* amorphous In-Zn oxide (In:Zn = 1:3), In atom (with a share of the trapped electrons; neighbours O at 2.15, 2.18, 2.33 and 2.50 Å; H at 2.40 Å; nearest metal Zn at 2.94 Å; 1.75 Å from the defect) at an O vacancy holding one H (charge -1; as H on metal; the missing O was bonded to 1 In and 3 Zn; nearest metals In at 1.7 Å, Zn at 1.9 Å, Zn at 2.0 Å, Zn at 2.2 Å and Zn at 3.1 Å): LAK on r2SCAN geometries (remark: such values missed their lab check, which had only other elements; a learned potential made the glass; it may ionize in a larger cell; metals trap two of the electrons, and in HSE06 such forms are almost never as stable as charge +1) quadrupole coupling C_Q of ¹¹⁵In -295 MHz, field-gradient asymmetry η 0.51
* a-InGaZnO (In:Ga:Zn = 10:1:1), In atom (bonded to 6 O at 2.09 to 2.34 Å), defect-free, quenched sample 5: HSE06 on r2SCAN geometries (remark: such values missed their lab check, which had only other elements; a learned potential made the glass) quadrupole coupling C_Q of ¹¹⁵In -170 MHz
* amorphous In-Ga oxide (In:Ga = 1:1), In atom (bonded to 4 O; to 5 O without the defect; 3.70 Å from the defect) at an O vacancy (charge 0; the missing O was bonded to 1 In and 2 Ga; nearest metals In at 1.3 Å, Ga at 1.6 Å, In at 3.5 Å, Ga at 3.5 Å and Ga at 3.5 Å): LAK on r2SCAN geometries (remark: such values missed their lab check, which had only other elements; a learned potential made the glass; includes a lasting rearrangement of the glass) quadrupole coupling C_Q of ¹¹⁵In 257 MHz
* amorphous In-Ga-Zn oxide (In:Ga:Zn = 4:1:1), In atom (bonded to 6 O at 2.09 to 2.30 Å), defect-free, quenched sample 5: HSE06 on r2SCAN geometries (remark: such values missed their lab check, which had only other elements; a learned potential made the glass; the sign means little, as η is near 1) quadrupole coupling C_Q of ¹¹⁵In 172 MHz
* a-In-Zn-O (cation ratio In:Zn = 5:1), In atom (bonded to 6 O; 2.65 Å from the defect) (the higher in coupling of 2 such) at interstitial H (charge -1; as a hydroxyl; nearest metals Zn at 2.4 Å, In at 2.6 Å, In at 2.6 Å, In at 2.7 Å and In at 2.9 Å): DFT-r2SCAN (remark: such values missed their lab check, which had only other elements; a learned potential made the glass; metals trap two of the electrons, and in HSE06 such forms are almost never as stable as charge +1; includes a lasting rearrangement of the glass) quadrupole coupling C_Q of ¹¹⁵In 160 MHz, field-gradient asymmetry η 0.64
* amorphous In-Ga-Zn oxide (In:Ga:Zn = 2:1:3), In atom (bonded to 6 O; 2.80 Å from the defect) at an O vacancy holding two H (charge 0; as two H on metals; the missing O was bonded to 3 In and 1 Zn; nearest metals In at 2.0 Å, Zn at 2.3 Å, In at 2.5 Å, In at 2.5 Å and Zn at 2.6 Å): HSE06 on r2SCAN geometries (remark: such values missed their lab check, which had only other elements; a learned potential made the glass) quadrupole coupling C_Q of ¹¹⁵In -222 MHz
* a-In-Zn-O (cation ratio In:Zn = 2:1), In atom (bonded to 5 O; 3.41 Å from the defect) at interstitial H (charge +1; as a hydroxyl; nearest metals Zn at 2.4 Å, In at 2.6 Å, In at 2.8 Å, In at 2.8 Å and In at 3.4 Å): HSE06 on r2SCAN geometries (remark: such values missed their lab check, which had only other elements; a learned potential made the glass; includes a lasting rearrangement of the glass) quadrupole coupling C_Q of ¹¹⁵In 134 MHz
* amorphous In-Ga-Zn oxide (In:Ga:Zn = 1:3:6), In atom (bonded to 5 O; 3.26 Å from the defect) at an O vacancy (charge +2; the missing O was bonded to 2 Ga and 1 Zn; nearest metals Ga at 1.8 Å, Zn at 1.9 Å, Ga at 2.7 Å, In at 3.1 Å and Zn at 3.1 Å): HSE06 on r2SCAN geometries (remark: such values missed their lab check, which had only other elements; a learned potential made the glass) quadrupole coupling C_Q of ¹¹⁵In -181 MHz
* a-InGaZnO (In:Ga:Zn = 3:1:1), In atom (neighbours O at 2.06, 2.08, 2.29 and 2.35 Å; H at 1.75 Å; nearest metal Zn at 3.14 Å; 1.75 Å from the defect) at an O vacancy holding one H (charge -1; as H on metal; the missing O was bonded to 4 In; nearest metals In at 2.1 Å, In at 2.1 Å, In at 2.5 Å, In at 2.6 Å and In at 2.8 Å): HSE06 on r2SCAN geometries (remark: such values missed their lab check, which had only other elements; a learned potential made the glass; it may ionize in a larger cell; metals trap two of the electrons, and in HSE06 such forms are almost never as stable as charge +1; the sign means little, as η is near 1) quadrupole coupling C_Q of ¹¹⁵In 291 MHz, field-gradient asymmetry η 0.94
* a-InGaZnO (In:Ga:Zn = 3:2:1), In atom (bonded to 6 O at 2.09 to 2.37 Å), defect-free, quenched sample 8: DFT-r2SCAN (remark: such values missed their lab check, which had only other elements; a learned potential made the glass) quadrupole coupling C_Q of ¹¹⁵In -133 MHz, field-gradient asymmetry η 0.85
* a-InGaZnO (In:Ga:Zn = 2:3:1), In atom (bonded to 6 O; 3.05 Å from the defect) at interstitial H (charge -1; as H on metal; nearest metals Ga at 1.6 Å, Ga at 2.3 Å, Ga at 2.5 Å, Ga at 2.7 Å and Ga at 3.0 Å): HSE06 on r2SCAN geometries (remark: such values missed their lab check, which had only other elements; a learned potential made the glass; usually not the lowest form at this charge; the sign means little, as η is near 1) quadrupole coupling C_Q of ¹¹⁵In 252 MHz
* a-In-Zn-O (cation ratio In:Zn = 1:2), In atom (bonded to 5 O; 3.96 Å from the defect) at an O vacancy with one H 4.2 Å away (charge -1; as H on metal; the missing O was bonded to 2 In and 2 Zn; the metals nearest to the vacant site are In at 1.6 Å, Zn at 2.0 Å, Zn at 2.5 Å, In at 3.1 Å and Zn at 3.3 Å): DFT-r2SCAN (remark: such values missed their lab check, which had only other elements; a learned potential made the glass; it may ionize in a larger cell; metals trap two of the electrons, and in HSE06 such forms are almost never as stable as charge +1) quadrupole coupling C_Q of ¹¹⁵In -231 MHz, field-gradient asymmetry η 0.82
* amorphous In-Ga-Zn oxide (In:Ga:Zn = 2:1:2), In atom (bonded to 4 O at 2.04 to 2.15 Å), defect-free, quenched sample 7: DFT-r2SCAN (remark: such values missed their lab check, which had only other elements; a learned potential made the glass) quadrupole coupling C_Q of ¹¹⁵In 260 MHz, field-gradient asymmetry η 0.76
* amorphous In2O3, In atom (neighbours O at 2.05, 2.11, 2.16 and 2.19 Å; H at 1.88 Å; nearest metal In at 3.25 Å; 1.88 Å from the defect) at interstitial H (charge -1; as H on metal; nearest metals In at 1.9 Å, In at 2.7 Å, In at 2.9 Å, In at 3.1 Å and In at 3.2 Å): DFT-r2SCAN (remark: such values missed their lab check, which had only other elements; a learned potential made the glass; usually not the lowest form at this charge) quadrupole coupling C_Q of ¹¹⁵In 188 MHz, field-gradient asymmetry η 0.70
* amorphous In-Ga-Zn oxide (In:Ga:Zn = 5:1:3), In atom (bonded to 5 O; to 6 O without the defect; 2.66 Å from the defect) at interstitial H (charge -1; as a hydroxyl; nearest metals In at 2.5 Å, In at 2.5 Å, Zn at 2.5 Å, In at 2.6 Å and In at 2.7 Å): LAK on r2SCAN geometries (remark: such values missed their lab check, which had only other elements; a learned potential made the glass; it may ionize in a larger cell; metals trap two of the electrons, and in HSE06 such forms are almost never as stable as charge +1; includes a lasting rearrangement of the glass) quadrupole coupling C_Q of ¹¹⁵In -157 MHz
* a-In-Zn-O (cation ratio In:Zn = 1:5), In atom (bonded to 5 O; 2.98 Å from the defect) at an O vacancy (charge 0; the missing O was bonded to 4 Zn; nearest metals Zn at 1.6 Å, Zn at 1.7 Å, Zn at 1.8 Å, Zn at 2.5 Å and In at 3.0 Å): HSE06 on r2SCAN geometries (remark: such values missed their lab check, which had only other elements; a learned potential made the glass; it may ionize in a larger cell) quadrupole coupling C_Q of ¹¹⁵In -276 MHz